DFT results

tungstenite (S2W) (P63/mmc, hexagonal), interstitial P (P(i)) by HSE06 -> distance from the P atom to its nearest neighbour, S (charge 0) 1.91 Å, distance from the P atom to its nearest neighbour, S (charge -1) 1.88 Å
CdI2-type HfS2, substitutional P on the Hf site (P(Hf)) by DD-RSH-CAM (remark: this charge state isn't settled) -> distance from the P atom to its nearest neighbour, S (charge +1) 2.26 Å, displacement of the P atom from the lattice site (charge +1) 0.00 Å, distance from the P atom to its nearest neighbour, S (charge -1) 2.39 Å, displacement of the P atom from the lattice site (charge -1) 0.01 Å
wurtzite CdS (P63mc), interstitial P by DD-RSH-CAM (remark: this charge state isn't settled) -> distance from the P atom to its nearest neighbour, S (charge +3) 2.14 Å, distance from the P atom to its nearest neighbour, S (charge +1) 2.10 Å, distance from the P atom to its nearest neighbour, S (charge 0) 2.07 Å, distance from the P atom to its nearest neighbour, S (charge -1) 2.12 Å
molybdenite (MoS2) (P63/mmc, hexagonal), interstitial P (P(i)) by HSE06 -> distance from the P atom to its nearest neighbour, S (charge 0) 1.92 Å, distance from the P atom to its nearest neighbour, S (charge -1) 1.88 Å